First-principles data

When Cd on Si's site in diamond cubic Si in Fd-3m is calculated with DFT-r2SCAN (remark: this charge state isn't settled; may be far off, from a poor partition), the Bader charge on Cd for defect charge state q = 0 is -0.04 e.
We ran r2SCAN+rVV10 on Cd on W's site in 2H-WSe2 in P63/mmc (remark: this charge state isn't settled) and found that its Bader charge on Cd for defect charge state q = -2 is 0.80 e.